{"compound": "Hf2TiS5Se", "space_group": "No. 8", "system": "+4.5% uniaxial strain along [100], other dimensions held", "method": "HSE06+D3(BJ)", "theoretical smallest direct gap [eV]": 1.181, "energy relative to the unstrained cell [meV/atom]": 5.930, "uniaxial stress, positive in tension [GPa]": 1.761}
{"compound": "BaLaGa2Ge2", "space_group": "No. 164", "method": "PBEsol", "lowest optical phonon at the zone centre (negative if imaginary) [cm⁻¹]": 84.91, "resistivity from phonons at 300 K (in the basal plane) [μΩ cm]": 64.13, "resistivity from phonons at 300 K (along c) [μΩ cm]": 109.2, "electron-phonon coupling constant λ": 0.710, "electrons' mean free path at 300 K [nm]": 3.193}
{"compound": "Ge2Si3C3", "space_group": "No. 6", "method": "r²SCAN", "remark": "without LO-TO splitting", "top optical phonon [cm-1]": 883}
{"compound": "Ga4Al3PAs6", "space_group": "R3m", "system": "+3% uniaxial strain along [0001]", "method": "r²SCAN", "volume [Å³/atom]": 22.9}
{"compound": "Ca4SnAs", "space_group": "No. 123", "method": "PET-OMat-S (machine-learned potential)", "lowest optical phonon at the zone centre (negative if imaginary) [cm⁻¹]": 87.22}
{"compound": "Y4Sn2N", "space_group": "I4/mmm", "method": "HSE06", "remark": "doubtful: it includes the strain energy of another functional's geometry", "energy of formation [eV/atom]": -1.13}
{"compound": "CsC", "space_group": "No. 71", "method": "HSE06", "theoretical smallest direct gap [eV]": 4.154}
{"compound": "PbSn4O9", "space_group": "No. 5", "method": "LDA", "mean electron mass [m_e]": 1.68}
{"compound": "In2CO", "space_group": "R-3m", "method": "LDA", "volume [Å³/atom]": 14.5}
{"compound": "LaGeN2F", "space_group": "Cmcm", "system": "-0.8% uniaxial strain along [100]", "method": "r²SCAN", "remark": "without LO-TO splitting", "top optical phonon [cm-1]": 979}
{"compound": "Ga3NPSb", "space_group": "No. 156", "system": "at 6 GPa", "method": "PBEsol", "lowest optical phonon at the zone centre (negative if imaginary) [cm⁻¹]": 33.75}
{"compound": "CNAS (Ca3Al3Si2NbO14)", "method": "r2SCAN+D3(BJ)", "remark": "doubtful: it includes the strain energy of another functional's geometry", "energy of formation [eV/atom]": -3.30}
{"compound": "Al2BiSbO8", "space_group": "No. 65", "method": "LDA", "mean electron mass [m_e]": 0.23}
{"compound": "Hf2ZrAl6", "space_group": "No. 191", "method": "WC", "density of states within about 0.2 eV of the Fermi level [states/eV per atom]": 0.460}
{"compound": "delafossite CuScO2", "space_group": "No. 166", "method": "PBEsol", "highest zone-centre vibration of the computed cell [cm⁻¹]": 692.9}
{"compound": "LaTa2Ir2", "space_group": "No. 69", "method": "OFR2", "density of states within about 0.4 eV of the Fermi level [states/eV per atom]": 0.601}